VPd3 (Pm-3m), +1.6% equibiaxial strain in (111) by DFT (PBEsol) (remark: not the ground state; without LO-TO splitting) -> top zone-centre optical mode 219 1/cm
ordered V2In0.5Ga0.5 (C2/m) by DFT (PBEsol) -> calculated bandgap 0.0 eV
ordered Cd0.8Zn0.2S0.8Te0.2 (I-4m2) by DFT (PBEsol) -> bulk modulus B0 59 GPa
ordered In0.5Ga0.25Al0.25N (P-42m), -1% equibiaxial strain in (001) by PET-OMat-S (machine-learned potential) -> volume 13 Å3/atom